First-principles data

Task: estimate the RPBE on rescaled r²SCAN geometries result for Br trapped at a vacancy of Co in CoSi [P213] (remark: not checked against measurements; the small cell strains the interstitial, raising its energy).
Answer: log10 of the vacancies per host atom needed to trap half of the Br (100 °C) -52.4, log10 of the vacancies per host atom needed to trap half of the Br (400 °C) -29.2 and log10 of the vacancies per host atom needed to trap half of the Br (800 °C) -18.5

Task: estimate the PBEsol (partly with r²SCAN force constants) + T-matrix and Boltzmann transport result for the Na<sub>Ge</sub> defect in diamond-cubic germanium [Fd-3m] (q = -3, Na relaxed into a vacancy–Na_i-like complex, phonon–electron scattering omitted, n<sub>def</sub> = 1 × 10^20 cm^-3) (remark: the same calculation in r2SCAN missed its lab check on dopants that give free carriers; from a small supercell, whose images affect the defect strongly; the host's gap nearly or wholly closes in this functional; rough, as an atom is too loosely held to be harmonic; sensitive to a small gap between the defect's levels).
Answer: lattice thermal conductivity at 300 K (free paths limited by boundaries to 20 nm) 4.56 W/(m K), lattice thermal conductivity at 300 K (free paths limited by boundaries to 100 nm) 7.08 W/(m K) and lattice thermal conductivity at 300 K (free paths limited by boundaries to 1000 nm) 10.3 W/(m K)

Q: What does HSE06 hybrid DFT give for Pt on Zr's site in monoclinic ZrO2 [P21/c] (net spin 1 μB at charge -1 and 0 μB at charge -2, in a metastable form at charge -1) (remark: one charge is never the lowest (negative U); the host also self-traps holes; such values missed their lab check)?
A: The emission width at 0 K (hole capture at charge -2) is 0.47 eV.

Q: What does ωB97M-V/C-PCM//B3LYP-D4 give for the reaction of HF with Ti(OH)F<sub>2</sub>–OTi(OH)<sub>3</sub> (model compound for TiO<sub>2</sub>) that cleaves the Ti–O linkage in aqueous solution (+3 explicit H₂O, c(etchant) = 1 mol/L, metal first coordinates the entering group, alternative to the most favorable path found) (remark: this method missed its lab check; the metal has fewer neighbors than in many solids, so may react far more easily than its film; the metal may hold too few waters; ωB97M-V's barriers on metals are below measured ones; forms with a further bridge, which can be much lower, were left out)?
A: The Gibbs energy barrier at 25 °C (largest rise from the reactants or any minimum reached first) is 83.2 kJ/mol.

Q: What does PBEsol with spin–orbit coupling + Landauer transport give for Ru segregated to the Σ11 (113)[1-10] symmetric tilt GB in face-centred cubic Ir (substitutional at Ir site, 1.17 solute atoms/nm²) (remark: the same calculation in r2SCAN missed its lab check on pure metals' clean boundaries; the solute hardly binds there; the solute's site lies off the boundary plane; may not be converged)?
A: The specific resistance added to the clean boundary's is 0.010 fΩ m², the specific resistance is 0.339 fΩ m², the mean electron reflection probability is 39.6 % and the Landauer conductance per area is 1.170 ×10¹⁵ S/m².

Q: What does rev-vdW-DF2 give for the band of the Si-O stretch of OH bonded to Si (one mode per cell) at the reacting site after the step O-H* + (O)2Hf(NEtMe)2* → (O)3Hf(NEtMe)* + HNEtMe (earlier: Hf(NEtMe)4 binds at O-H and loses NEtMe as HNEtMe, then the grafted group loses NEtMe as HNEtMe to another O-H) on a-SiO<sub>2</sub> terminated by OH at an areal density of 4.1 nm⁻² (in-plane cell area of 1.5 nm²) (remark: one small patch, and a learned potential made the glass; the product may have lower forms)?
A: The mean length of the stretching bonds is 1.610 Å.

Q: What does r²SCAN + Kubo-Greenwood on PBEsol geometries give for randomly distributed Mg_Ta substitutional defects in cubic Ta (tantalum) [Im-3m] (concentration of 3.0 per 100 host sites, no thermal vibrations, isotropic average)?
A: The residual resistivity is 15.7 μΩ cm and the residual resistivity per defect concentration is 5.2 μΩ cm per % of sites.

Task: estimate the ωB97M-V with measured sublimation enthalpies result for the reaction Rh(hfac)(CO)2(g) + 3 O3(g) + 9/2 H2(g) → Rh(s) + CF3CHO(g) + CO2(g) + 3 CO(g) + 3 O2(g) + CH4(g) + H2O(g) + 3 HF(g) (hfac: hexafluoroacetylacetonate) (remark: this method missed its lab check).
Answer: reaction enthalpy at 298 K -13.71 eV

Task: estimate the HSE06 hybrid DFT result for N on O's site next to Si on Y's site in cubic Y2O3 [Ia-3] (in its lowest form at each charge) (remark: the supercell may bias an open shell's anisotropy; not checked against measurements).
Answer: lowest principal value of the elastic dipole (positive if it expands the crystal) (charge +1, Fermi level at the valence band top) -12.6 eV, middle principal value of the elastic dipole (positive if it expands the crystal) (charge +1, Fermi level at the valence band top) -9.7 eV and highest principal value of the elastic dipole (positive if it expands the crystal) (charge +1, Fermi level at the valence band top) -7.1 eV

Task: estimate the HSE06 hybrid DFT result for the F<sub>O</sub>–Zn<sub>Ga</sub> center in beta-gallium oxide (charge +1, spin 1/2, on the Ga site with 4 O at a mean 1.84 Å and the O site with 3 Ga at a mean 1.91 Å, about C1 symmetry, nucleus: Ga with 4 O at 1.82 to 1.90 Å, 1.9 Å from the atom with the most spin) (remark: the isotropic part lacks core polarization).
Answer: isotropic ⁶⁹Ga hyperfine coupling a -60.7 MHz and axial ⁶⁹Ga hyperfine coupling b (A∥ = a + 2b) -0.96 MHz

Task: estimate the HSE06 ΔSCF on r²SCAN+rVV10 geometries result for a Cl atom (bonded to Cl; accepting an H bond from N) of intact adsorbed Cl2 on aminated monoclinic HfO2(001), with 3.8 bridging NH2 and 3.8 bridging OH per nm² (coverage 0.95 per nm²) (remark: not checked against measurements; the surface is metastable, as it has a lower form; at best metastable, as a reacted form is lower; a bond of the surface opens).
Answer: core-level Cl 2p3/2 binding-energy shift (relative to Cl bonded to Cl in gaseous Cl2) -6.05 eV

Q: What does r²SCAN on HSE06 geometries give for the P<sub>Si</sub>–Va<sub>O</sub> center in zircon-type hafnium silicate (charge 0, spin 1/2, about Cs symmetry, nucleus: O with 1 P at 1.61 Å and 2 Hf at 2.25 to 2.31 Å, 2.25 Å from the atom with the most spin) (remark: this charge is never the stable one)?
A: The quadrupole coupling eQVzz/h of ¹⁷O is -4.90 MHz and the net spin on the atom (in its Voronoi cell) is 0.004 electrons.

Q: What does r²SCAN+rVV10//rev-vdW-DF2 give for the reaction Ta(CH3)3Cl2* → Ta(CH3)3Cl* + Cl* on Al-terminated Al3Ta(110) precovered with 7.2 CH3 per nm² (1.4 nm² cell) (remark: the same calculation in rev-vdW-DF2 missed its lab check on clean surfaces' barriers; the layer has a lower arrangement that the search missed; only an estimate, as no saddle converged)?
A: The activation barrier from the adsorbed reactant is 1.60 eV and the energy of the transition state relative to the gas-phase reactant is 1.14 eV.

Q: What does r²SCAN+rVV10 give for the Mg<sub>Mo</sub> defect in 2H-molybdenum ditelluride (remark: this charge state isn't settled)?
A: The distance from the Mg atom to its nearest neighbour, Te (charge 0) is 2.78 Å, the displacement of the Mg atom from the lattice site (charge 0) is 0.30 Å, the distance from the Mg atom to its nearest neighbour, Te (charge -1) is 2.80 Å and the displacement of the Mg atom from the lattice site (charge -1) is 0.16 Å.

Q: What does harmonic transition-state theory on RPBE//rev-vdW-DF2 give for the reaction SiH<sub>3</sub>N(CH<sub>3</sub>)<sub>2</sub>* → SiH<sub>2</sub>N(CH<sub>3</sub>)<sub>2</sub>* + H* on Si-terminated CoSi<sub>2</sub>(111) precovered with 3.6 N(CH<sub>3</sub>)<sub>2</sub> per nm² (in-plane cell area 1.12 nm²) (remark: may be too fast, as any rise to the separated fragments isn't counted; the reactant is unbound in this method, so this means little)?
A: The log10 of the forward rate constant in s⁻¹ (200 °C) is -0.6, the log10 of the forward rate constant in s⁻¹ (300 °C) is 1.5 and the log10 of the forward rate constant in s⁻¹ (400 °C) is 3.0.

Task: estimate the B3LYP-D4/C-PCM result for the second transition state in the aqueous oxidation of the Si-Si bond of SiH(OH)-Si on an edge of a ten-atom cage cut from silicon and capped with H, as on a (100) face (a cluster model of silicon) by H2O2 with F⁻ (3 further explicit waters, etchant at 1 mol/L, its parts already together, multistep oxidation; at this point: Si-O forms, Si-Si breaks, O-O breaks and 2 H transfers).
Answer: Si-Si distance (bond to the leaving group) 2.506 Å and magnitude of the imaginary frequency 362 cm-1

Q: What does RPBE//r²SCAN+rVV10 give for the reaction H(g) → H(surface) on initially bare ZrN(100), after adsorbing 14.3 H per nm² (0.84 nm² cell) (remark: not checked against measurements; a rebuilt layer, which a real surface needn't reach)?
A: The mean reaction energy (from zero up to this coverage) is -2.23 eV.

Q: What does DD-RSH-CAM give for the Au<sub>Ba</sub> defect in tetragonal barium titanate (remark: the perfect host is probably unstable at 0 K)?
A: The distance from the Au atom to its nearest neighbour, O (charge +1) is 1.97 Å, the displacement of the Au atom from the lattice site (charge +1) is 1.49 Å, the distance from the Au atom to its nearest neighbour, O (charge -1) is 2.61 Å and the displacement of the Au atom from the lattice site (charge -1) is 0.21 Å.

Q: What does r2SCAN meta-GGA give for an O atom (bonded to 2 In and 1 Ga; 3.52 Å from the defect) at an O vacancy holding one H (charge -1; as H on metal; the missing O was bonded to 2 Ga and 1 Zn; nearest metals Ga at 1.5 Å, Ga at 1.5 Å, Zn at 2.1 Å, Zn at 3.5 Å and Zn at 3.6 Å) in amorphous InGaZnO_x (In/Ga/Zn molar ratio 1/4/1) (remark: not checked against measurements; a learned potential made the glass; metals trap two of the electrons, and in HSE06 such forms are almost never as stable as charge +1; without the cell's charged background, about 0.2 eV higher per unit of positive charge; with the core hole its sign may differ)?
A: The initial-state O 1s binding-energy shift (relative to its element's mean in the defect-free film) is 0.17 eV and the initial-state O 1s binding-energy shift (relative to the same atom without the defect) is -0.07 eV.

Q: What does PBEsol on HSE06 geometries give for La on Zr's site next to La on Zr's site in ZrSiO4 [I41/amd] (charge -1, spin 1/2, about Cs symmetry, nucleus: O with 1 Si at 1.60 Å and 2 La at 2.32 to 2.38 Å, 2.9 Å from the atom with the most spin)?
A: The isotropic ¹⁷O hyperfine coupling a is -7.69 MHz, the axial ¹⁷O hyperfine coupling b (A∥ = a + 2b) is -20.1 MHz, the quadrupole coupling eQVzz/h of ¹⁷O is 2.38 MHz and the net spin on the atom (in its Voronoi cell) is 0.129 electrons.

Task: estimate the HSE06 hybrid DFT result for the Hf<sub>Al</sub>–Si<sub>Al</sub> center in wurtzite aluminum nitride (charge -1, spin 1/2, about Cs symmetry, nucleus: Al with 4 N at 1.88 to 1.90 Å, 5.29 Å from the atom with the most spin, mean of 2 alike) (remark: the isotropic part lacks core polarization).
Answer: isotropic ²⁷Al hyperfine coupling a 11.7 MHz and axial ²⁷Al hyperfine coupling b (A∥ = a + 2b) 0.71 MHz

Q: What does ωB97X-D3(BJ) give for the transition state of the gas-phase ligand exchange RuF₅ + SiH₃N(CH₃)₂ → Ru(N(CH₃)₂)F₄ + SiH₃F (quartet (S = 3/2) route)?
A: The Si-F distance (forming bond) is 1.80 Å and the Si-F Mayer bond order (forming bond) is 0.62.

In experiments on Co (hcp, P63/mmc), the work function is 5 eV.
Q: What does DFT (PBEsol) give for the (01-12) surface plane of hexagonal Co (cobalt) [P6<sub>3</sub>/mmc] (16.0 Å thick slab, relaxed (1×1) surface, cleaved between atomic layers 0.97 Å apart)?
A: The work function is 4.6 eV.

Task: estimate the harmonic transition-state theory on rev-vdW-DF2 result for the reaction AlCl3* → AlCl2* + Cl* on Al-terminated γ-TiAl(110) precovered with 6.6 I per nm² (in-plane cell area 1.37 nm²) (remark: this method missed its lab check on clean surfaces' barriers; the surface itself rearranges; the barrier may be far too high, as the path may not begin at the reactant's lowest pose; may include a further rebuilding of the surface; may be too fast, as any rise to the separated fragments isn't counted).
Answer: log10 of the forward rate constant in s⁻¹ (200 °C) 2.4, log10 of the forward rate constant in s⁻¹ (300 °C) 4.0 and log10 of the forward rate constant in s⁻¹ (400 °C) 5.2

Q: What does RPBE on r²SCAN geometries give for vacancy-mediated Ca diffusion in cubic W (tungsten) [Im-3m] (replacing tungsten, with a tungsten-site vacancy as its partner) (remark: not checked against measurements)?
A: The migration barrier (in all three dimensions) is 1.84 eV, the top of the highest hop in which the guest moves (above the lowest guest-vacancy pair) is 0.35 eV and the solute-vacancy binding energy (positive if they attract) is 0.55 eV.

Task: estimate the PBEsol on rescaled r²SCAN geometries result for the substitutional-interstitial Al-N pair (Al on the Ru site) in hexagonal Ru (ruthenium) [P6<sub>3</sub>/mmc] (supercell of 96 sites, pair distance 3.36 Å, 3 shared host neighbours, N with 6 neighbouring Ru) (remark: not checked against measurements; the interaction reaches far, so further shells and periodic images may matter).
Answer: binding energy (positive if they attract) 0.192 eV

Q: What does DFT (PBEsol) give for the band of the rock of NH2 bonded to Si (the 2nd highest in wavenumber of 3 such; one mode per cell) at the reacting site after the step N-HfCl(NH2)2* + NH3 → N-Hf(NH2)3* + HCl (earlier: HfCl4 binds at N-H and loses Cl as HCl, then NH3 replaces the grafted group's Cl with NH2, releasing HCl (twice)) on β-Si<sub>3</sub>N<sub>4</sub>(0001) with 6.0 NH<sub>2</sub>/nm² and 6.0 NH/nm² (in-plane cell area of 1.5 nm²) (remark: not checked against measurements; the product may have lower forms; rough, from few k-points)?
A: The infrared intensity (per cell, summed over both in-plane directions) is 29 km/mol.

Task: estimate the PBEsol in Quantum ESPRESSO on r²SCAN+rVV10 geometries result for a tetragonal P4mm BaTiO<sub>3</sub>(001) slab between two Ni-terminated NiAl(001) contacts held at the same potential (ferroelectric thickness 17 cation layers, BaO terminal planes, CsCl-structure NiAl contacts strained to match the film, ideally abrupt interfaces, one domain) (remark: the same calculation in HSE06 missed its lab check).
Answer: electron barrier (interface that the polarization points away from) 0.54 eV, electron barrier (interface that the polarization points toward) 0.36 eV, hole barrier (interface that the polarization points away from) 1.28 eV and hole barrier (interface that the polarization points toward) 1.46 eV

Task: estimate the DD-PBE0 on HSE06 geometries result for Tc at the Ga position in α-GaN (charge +2, spin 1, about C3v symmetry, nucleus: N with 1 Tc at 1.90 Å and 3 Ga at 2.02 to 2.04 Å, 1.9 Å from the atom with the most spin, mean of 3 alike).
Answer: isotropic ¹⁴N hyperfine coupling a -1.25 MHz, axial ¹⁴N hyperfine coupling b (A∥ = a + 2b) -1.43 MHz, quadrupole coupling eQVzz/h of ¹⁴N 0.55 MHz and net spin on the atom (in its Voronoi cell) 0.077 electrons

Task: estimate the r²SCAN+rVV10 result for initially bare diamond(100), with symmetric dimers (2×1), after adsorbing 19.8 Cl per nm² (1.01 nm² cell) (remark: a rebuilt layer, which a real surface needn't reach; r2SCAN+rVV10's magnetism here may be an artefact).
Answer: mean Bader charge (added Cl bonded to 1 C) -0.18 e and mean Cl-C bond length (added Cl bonded to 1 C) 1.761 Å

Task: estimate the LAK on r²SCAN geometries result for N-doped Si<sub>3</sub>Ge (P-4m2, 1.04% of Si sites substituted, 3.8×10²⁰ cm⁻³) (ordered alloy, supercell with periodic neutral dopants, site neighbouring 4 Si, lattice constants from r2SCAN for the undoped host, m site, no spin-orbit) (remark: not checked against measurements; another form is close in energy, and other methods may prefer it).
Answer: shift on doping of the lowest level into which the valence band edge splits (majority spin) -0.035 eV, spectral weight of the lowest level into which the valence band edge splits (majority spin) 57 %, shift on doping of the second-lowest level into which the valence band edge splits (majority spin) 0.046 eV and spectral weight of the second-lowest level into which the valence band edge splits (majority spin) 37 %

Q: What does r2SCAN meta-GGA give for magnesium interstitial in amorphous Zn<sub>2</sub>SiO<sub>4</sub> (charge state +2, averaged over cells) (remark: a learned potential made the glass)?
A: The Bader charge of Mg (at the start of migration) is 1.77 e, the net spin moment (at the start of migration) is 0.0 μB, the distance from Mg to its nearest atom (at the start of migration) is 2.00 Å and the strain energy of the glass (at the start of migration) is 3.64 eV.